Calculations on cadmium zinc tin selenide (CdZnSnSe4) (space group I-4) ((001)-plane biaxial strain: +2%, cell clamped out of plane) with HSE06 hybrid DFT yield a calculated E_g^dir of 1.746 eV.
Calculations on potassium strontium osmium oxide (K2SrOsO6) (space group Fm-3m) with r2SCAN meta-GGA yield a calculated E_g^dir of 1.188 eV.